formula	symmetry	case	functional	remark	relative reduction in κ_ph (300 K) [%]	added lattice thermal resistivity Δ(1/κ_L) at room temperature [m K/kW]
4H-SiC	P63mc, No. 186	Ni_C center, 4H phase, k-type C position, uncharged, defect conc. 1E20/cm3, directional avg.	HSE06 (partly with r2SCAN force constants) + T-matrix and Boltzmann transport	the same calculation in r2SCAN missed its lab check; from a small supercell, whose images affect the defect strongly	75	6.2